First-principles data

4H-silicon carbide, Va_C-Va_C associate, 4H polytype, charge +1, spin 1/2, on the hexagonal site of C and the quasi-cubic site of C, about Cs symmetry, nucleus: C with 4 Si at 1.87 to 2.03 Å, 3.43 Å from the atom with the most spin, mean of 2 alike by PBEsol on HSE06 geometries -> isotropic ¹³C hyperfine coupling constant 30.4 MHz, anisotropic ¹³C HFC A_aniso (A∥ = A_iso + 2A_aniso) 4.32 MHz, N↑ − N↓ in the atom's Voronoi cell 0.045 electrons